Calculations on AlInBaSi in Pmn21 with DFT-r2SCAN yield a magnetic moment per atom of 0.00 μB/atom. Calculations on Y2C3Sb in R-3m with r2SCAN+rVV10 yield a magnetic moment per atom of 0.00 μB/atom. With DFT-r2SCAN, we obtain for Ga5Ge2 in Pnma a magnetic moment per atom of 0.00 μB/atom. With DFT-r2SCAN, we obtain for AlMn3LaN4 in P-4 a magnetic moment per atom of 0.00 μB/atom. With r2SCAN+rVV10, we obtain for KNaMoO2F4 in P4/nmm a magnetic moment per atom of 0.00 μB/atom. Calculations on CuPd2V in Pmmm with DFT-r2SCAN yield a magnetic moment per atom of 0.00 μB/atom. With r2SCAN+U, we obtain for V2AlFeNi2O8 in C2/m a magnetic moment per atom of 0.36 μB/atom. With DFT-r2SCAN, we obtain for AuZrMg2 in C2/m a magnetic moment per atom of 0.00 μB/atom.